Computed values

[r2SCAN+rVV10] silicon (100) surface in the 2×1 reconstruction with one fluorine atom at each end of every dimer, etch step F2(g) → F (on a further Si and a further Si) + F (on the site's neighbour Si), with the surface's Si-Si parted (the first reaction of F2 near the Si-Si back bond of (*Si)2(*SiF)SiF; biaxially strained by +2%), 1.23 nm² cell (remark: its k-points omit Γ, so the gap may be too wide): energy of the highest occupied state of the initial slab, referenced to vacuum = -6.90 eV, energy of the lowest unoccupied state of the initial slab, referenced to vacuum = -5.51 eV
[r2SCAN+rVV10] (101)-oriented α-cristobalite SiO₂ with 4.9 single surface silanol groups per square nanometer, etch step (*O)3Si(NH2) + HCl(g) → (*O)2SiCl(NH2) + *OH (HCl breaking the Si-O back bond), 1.63 nm² cell: energy of the highest occupied state of the initial slab, referenced to vacuum = -7.46 eV, energy of the lowest unoccupied state of the initial slab, referenced to vacuum = -1.41 eV, Δμ_⊥ per cell (initial surface → TS, outward positive) = -0.17 e Å
[HSE06//r2SCAN+rVV10] fluorinated monoclinic HfO₂(001), with 7.6 bridging F per nm², after replacing 3.8 O per nm² by 2 F each, 1.05 nm² cell (remark: the starting surface has a lower form): HOMO level of the slab relative to vacuum = -10.24 eV, LUMO level of the slab relative to vacuum = -4.36 eV
[r2SCAN+rVV10] β-Si3N4(0001) with 6.0 NH2 and 6.0 NH per nm², etch step (*N)2(*NH)Si(OCH3) + H2O(g) → (*N)2Si(OCH3)(OH)···*NH2 (H2O adding across the Si-N back bond (to *NH)), 1.50 nm² cell: energy of the highest occupied state of the initial slab, referenced to vacuum = -4.30 eV, energy of the lowest unoccupied state of the initial slab, referenced to vacuum = -0.53 eV, Δμ_⊥ per cell (initial surface → TS, outward positive) = -0.09 e Å
[HSE06//r2SCAN+rVV10] Br-adsorbed Ge(100) (θ = 9.4 Br/nm², clean starting surface: p(2×2), buckled dimers), 1.28 nm² cell (remark: a rebuilt layer, which a real surface needn't reach; r2SCAN+rVV10 missed its lab check on level shifts): HOMO level of the slab relative to vacuum = -6.52 eV, LUMO level of the slab relative to vacuum = -5.10 eV
[r2SCAN+rVV10] amorphous Al2O3 with 7.2 OH per nm², inhibitor layer of CF3C2H4SH (bound by CF3C2H4SH + OH* → C3H4SF3* + H2O), 1.11 nm² cell, 0.9 molecules per nm² (remark: one patch of a glass that a learned potential made; the slab has a lower form): E_HOMO − E_vac of the slab = -5.83 eV, slab CBM vs. vacuum = -2.41 eV